Task: estimate the r2SCAN+rVV10 result for Ni5AsTe2 (I4/mmm).
Answer: rigidity modulus 27 GPa and elastic modulus 67 GPa

Q: What does derived from HSE06, and from the study of self-trapping (r2SCAN, with the carrier's self-interaction removed), with any spin-orbit correction give for Mg3Ga2Se6 (magnesium gallium selenide) (R3, No. 146)?
A: The calculated bandgap with any SOC correction, minus the depth of the hole polaron level is 1.51 eV.

Task: estimate the PBEsol result for Cu2ZrTe3 (C2/m).
Answer: calculated band-gap energy 0.00 eV

Q: What does r2SCAN+rVV10 give for CoIn3 intermetallic (P42/mnm, No. 136)?
A: The density is 8.30 g/cm³, the cohesive energy of the solid is 3.25 eV/atom and the density of states at the Fermi level is 0.22 per eV per atom.

Q: What does r2SCAN give for Y16NiRu15O48 (yttrium nickel ruthenium oxide) (P-1, No. 2) (remark: the magnetic order is undecided)?
A: The magnetic moment is 0.17 μB/atom.

Q: What does r2SCAN+rVV10, against HSE06's band edges give for interstitial O in In2AlSb3 (I-4m2)?
A: The acceptor level above the VBM is 0.53 eV and the energy separation between the deepest defect level and the nearest band edge is 0.41 eV.

Task: estimate the r2SCAN+rVV10 result for Ga(SH)S (Pca21, No. 29).
Answer: calculated band-gap energy 2.80 eV

Task: estimate the r2SCAN+rVV10 result for ZnAl2GeN4 (Pmn21, No. 31).
Answer: rigidity modulus 117 GPa and elastic modulus 294 GPa

Task: estimate the r2SCAN result for ZrAgZn intermetallic (P63/mmc, No. 194).
Answer: DFT-r2SCAN adsorption energy of atomic fluorine -2.145 eV

Q: What does G₀W₀@r2SCAN (with r2SCAN's spin-orbit coupling added) give for Bi2WO6 (BWO) (Aea2, No. 41)?
A: The calculated direct bandgap E_g,dir (G0W0 with SOC) is 3.42 eV and the calculated G0W0+SOC direct–fundamental gap difference is 0.00 eV.

Task: estimate the the study of a defect in HSE06 (with r2SCAN's lattice and size correction) result for a F-for-O substitution (FO) in Ca4O(PO4)2 (tetracalcium diphosphate monoxide) (P21, No. 4).
Answer: HSE06 defect acceptor level above the VBM 3.61 eV, deepest defect level from the nearest band edge (HSE06) 2.62 eV and HSE06 dopant donor ionization energy E_C − E_D 2.62 eV

Task: estimate the r2SCAN result for HfAu3 (Pmmn).
Answer: density 17.84 g/cm³, energy relative to the most stable decomposition products -12 meV/atom, cohesive energy of the solid 4.66 eV/atom and density of states at the Fermi level 0.41 per eV per atom

Task: estimate the a search for surface states (r2SCAN+rVV10) result for In7GaAs8 (indium gallium arsenide) (F-43m, No. 216).
Answer: calculated energy depth to which empty surface states extend into the bandgap 0.00 eV, calculated in-gap extent of occupied surface states above the bulk VBM 0.00 eV and calculated total in-gap energy width of surface states 0.00 eV

Task: estimate the QSGW result for orthorhombic palladium disulfide.
Answer: QSGW direct band gap 1.88 eV

Task: estimate the r2SCAN result for Ba3Pb2(BO3)3Br (C2221, No. 20).
Answer: electronic contribution to the dielectric constant from r2SCAN 3.68

Q: What does r2SCAN give for Ti2Ni3Zn (P-3m1)?
A: The compression modulus is 172 GPa.

Task: estimate the PBEsol result for the (111) surface of YRhO3 (Pnma) (remark: may be polar).
Answer: surface energy σ 1.85 J m-2

Task: estimate the r2SCAN+rVV10 result for Ag16Cd7Ge8MoTe8Se24 (Cm) (remark: the magnetic order is undecided).
Answer: max. atomic moment 2.35 μB, μ_0M 0.00 T, Fermi-level spin polarization magnitude 0.00 % and energy of the lowest non-ferromagnetic order relative to the ferromagnetic state -4 meV per magnetic atom

Task: estimate the r2SCAN result for Zr2TiSnO8 (zirconium titanium tin oxide) (P2, No. 3).
Answer: magnetic moment 0.00 μB/atom

Task: estimate the r2SCAN result for Sc2Mg2C (scandium magnesium carbide) (P-3m1, No. 164).
Answer: ΔH_f -0.36 eV/atom

Task: estimate the HSE06 result for CaTe (calcium telluride) (F-43m, No. 216).
Answer: magnetic moment 0.00 μB/atom

Task: estimate the r2SCAN result for Pd2As (palladium arsenide) (Cmc21, No. 36).
Answer: calculated band-gap energy 0.00 eV
As measured, Pd2As (phase not stated) has a band gap of 0 eV (a metal, no gap).

Q: What does r2SCAN give for NaGdTiO4 (sodium gadolinium titanium oxide) (Pbcm, No. 57)?
A: The max. atomic moment is 6.83 μB, the μ_0M is 0.00 T and the energy of the lowest non-ferromagnetic order relative to the ferromagnetic state is -3 meV per magnetic atom.

Task: estimate the r2SCAN result for NaCu3Sb2 (sodium copper antimonide) (P-3m1, No. 164).
Answer: rigidity modulus 19 GPa and elastic modulus 51 GPa

Task: estimate the r2SCAN result for BaNi5Ge3 (barium nickel germanide) (Cmcm, No. 63).
Answer: rigidity modulus 55 GPa and elastic modulus 143 GPa

Q: What does HSE06 give for Sm2Sn2O7 (Fd-3m) (remark: 4f levels left out)?
A: The calculated minimum vertical gap between the valence and conduction bands is 4.51 eV.

Task: estimate the the study of doping limits (r2SCAN, against HSE06's band edges) result for Ga3AlO6 (gallium aluminum oxide) (Cm, No. 8).
Answer: p-type doping limit relative to the valence band maximum 0.84 eV and upper limit of the Fermi level under n-type doping, measured down from the CBM -0.31 eV

Task: estimate the r2SCAN result for Cu2ZnSiSe2S2 (110) (Pc, No. 7) (remark: may be polar).
Answer: surface energy σ 0.33 J m-2

Task: estimate the r2SCAN result for Hf2TiN (hafnium titanium nitride) (R-3m, No. 166).
Answer: max. atomic moment 0.91 μB, μ_0M 0.00 T, Fermi-level spin polarization magnitude 0.00 % and energy of the lowest non-ferromagnetic order relative to the ferromagnetic state -45 meV per magnetic atom

Q: What does r2SCAN give for NaGdHgF6 (sodium gadolinium mercury fluoride) (P3, No. 143)?
A: The rigidity modulus is 35 GPa and the elastic modulus is 93 GPa.

Task: estimate the r2SCAN result for Fe8Co2Ga (C2/m) (remark: 34% if the elements aren't told apart).
Answer: proportion of the equilibrium particle surface occupied by the dominant facet type 18 %

Task: estimate the r2SCAN result for Cr2MnFeAl2 intermetallic (P4mm, No. 99).
Answer: lowest energy change on exchanging the positions of two dissimilar atoms 0.16 eV